Calculated properties

GGA-PBE gives the (110) surface of L10 NiFe (P4/mmm) (8.9 Å film) (remark: doubtful: the k-mesh, or the interpolation on it, may be too coarse) a density of states within about 0.2 eV of the Fermi level of 0.854 states/eV per atom and a spin polarisation near the Fermi level of -70.40 %.
PW91 gives InN2Sc (P3m1) (remark: doubtful) a hole mass (harmonic mean over directions) of 0.546 m_e.